Computed values

Crystal & Symmetry & System & experiment & Method & Result \\
\hline
Si2Zr & Cmcm, #63 & - & density 4.9 g/cm³ (300 K) & DFT-r2SCAN & density ρ 4.88 g/cc; signed distance to the hull of all other phases (positive above) -5 meV per atom; density of states at the Fermi energy 0.21 per eV per atom \\
F7FeSe & P21, #4 & - & - & r²SCAN+U+rVV10 & density ρ 3.52 g/cc; signed distance to the hull of all other phases (positive above) 16 meV per atom \\
IrRuSe6Ta & C2/m, #12 & - & - & r²SCAN+rVV10 & density ρ 8.15 g/cc; signed distance to the hull of all other phases (positive above) 48 meV per atom; atomization energy per atom 4.95 eV per atom \\
Ti3Ta4W3B8C4N2 & P-6m2 & - & - & DFT-r2SCAN & density ρ 11.30 g/cc; signed distance to the hull of all other phases (positive above) 104 meV per atom; atomization energy per atom 7.43 eV per atom; density of states at the Fermi energy 0.26 per eV per atom \\
RhTa2Zn & R-3m, #166 & spin-paired calculation & - & DFT-r2SCAN & density ρ 13.80 g/cc; atomization energy per atom 5.86 eV per atom; density of states at the Fermi energy 0.897 per eV per atom \\
NdTe3Ti & Pnma, #62 & - & - & r²SCAN+rVV10 & density ρ 6.94 g/cc; signed distance to the hull of all other phases (positive above) 40 meV per atom; density of states at the Fermi energy 0.19 per eV per atom \\
Ta2SbO7 & P1 & - & - & r²SCAN+rVV10 & density ρ 8.13 g/cc; signed distance to the hull of all other phases (positive above) 10 meV per atom; atomization energy per atom 6.59 eV per atom \\
A-type Y2O3 & P-3m1 & - & Y2O3 (Ia-3): cohesive energy 7.257 eV per atom (heats of formation); Y2O3 (cubic, Ia-3): density 5 g/cm³ (theoretical density, X-ray and pycnometer) & DFT-r2SCAN & density ρ 5.54 g/cc; signed distance to the hull of all other phases (positive above) 55 meV per atom; atomization energy per atom 7.17 eV per atom \\
Hf2NiO5 & C2/m, #12 & - & - & r²SCAN+U & density ρ 8.66 g/cc; signed distance to the hull of all other phases (positive above) 65 meV per atom \\
Ga2SiTe5 & Pnnm, #58 & - & - & r²SCAN+rVV10 & density ρ 5.18 g/cc; signed distance to the hull of all other phases (positive above) 40 meV per atom; atomization energy per atom 3.16 eV per atom \\
Mo2N4V & P21212, #18 & - & - & DFT-r2SCAN & density ρ 6.81 g/cc; atomization energy per atom 5.78 eV per atom \\
GaNbS5W & P63mc, #186 & - & - & r²SCAN+rVV10 & density ρ 5.61 g/cc; signed distance to the hull of all other phases (positive above) 98 meV per atom; atomization energy per atom 5.12 eV per atom; density of states at the Fermi energy 0.07 per eV per atom \\
Li20N9Ni6 & P-62m, #189 & - & - & DFT-r2SCAN & density ρ 2.67 g/cc; signed distance to the hull of all other phases (positive above) 11 meV per atom; atomization energy per atom 3.35 eV per atom; density of states at the Fermi energy 0.19 per eV per atom \\
Fe3Li2N3 & Cmcm, #63 & - & - & DFT-r2SCAN & density ρ 4.68 g/cc; signed distance to the hull of all other phases (positive above) 76 meV per atom; atomization energy per atom 4.22 eV per atom \\
MoN2 & P63/mmc, #194 & - & - & DFT-r2SCAN & density ρ 7.27 g/cc; atomization energy per atom 5.48 eV per atom \\
VNi3P3 & Pnma & - & - & r²SCAN+rVV10 & density ρ 6.26 g/cc; atomization energy per atom 4.92 eV per atom; density of states at the Fermi energy 0.344 per eV per atom \\
NScZr & R-3m, #166 & - & - & DFT-r2SCAN & density ρ 5.32 g/cc; signed distance to the hull of all other phases (positive above) 38 meV per atom; atomization energy per atom 6.26 eV per atom; density of states at the Fermi energy 0.28 per eV per atom \\
CuNiO6Ru2 & R3, #146 & - & - & r²SCAN+U & density ρ 6.78 g/cc; signed distance to the hull of all other phases (positive above) 93 meV per atom; density of states at the Fermi energy 0.41 per eV per atom \\
IrMn2Pt & P4/mmm, #123 & - & - & DFT-r2SCAN & density ρ 14.58 g/cc; atomization energy per atom 5.40 eV per atom; density of states at the Fermi energy 0.726 per eV per atom \\
Co3Rh4Zr & I4/mmm, #139 & - & - & DFT-r2SCAN & density ρ 10.27 g/cc; signed distance to the hull of all other phases (positive above) 142 meV per atom; atomization energy per atom 5.44 eV per atom; density of states at the Fermi energy 0.73 per eV per atom \\
Cd3O5Pr & P-6m2, #187 & - & - & DFT-r2SCAN & density ρ 6.40 g/cc; signed distance to the hull of all other phases (positive above) 242 meV per atom; density of states at the Fermi energy 0.09 per eV per atom \\
O4VY & P21/c, #14 & - & O4VY (I41/amd): density 4.22 g/cm³ (298 K) & DFT-r2SCAN & density ρ 4.55 g/cc; atomization energy per atom 6.57 eV per atom \\
Lu2MoO5 & Pnma, #62 & - & - & DFT-r2SCAN & density ρ 8.42 g/cc; signed distance to the hull of all other phases (positive above) 162 meV per atom; atomization energy per atom 6.63 eV per atom \\
VSi4C5 & I-4 & - & - & DFT-PBEsol & density ρ 3.49 g/cc; signed distance to the hull of all other phases (positive above) 299 meV per atom; density of states at the Fermi energy 0.36 per eV per atom \\